Computed values

At the PBEsol level, a neutral vacant molybdenum site in WMoN2 in No. 156 (36 atoms per supercell) shows an average outward movement of the atoms coordinating the defect site of 0.049 angstrom and a maximum atomic displacement in the host lattice of 0.260 angstrom. At the PBEsol level, a neutral vacant antimony site in InGa2N2Sb in No. 8 (30 atoms per supercell) shows an average outward movement of the atoms coordinating the defect site of -0.085 angstrom and a maximum atomic displacement in the host lattice of 0.309 angstrom.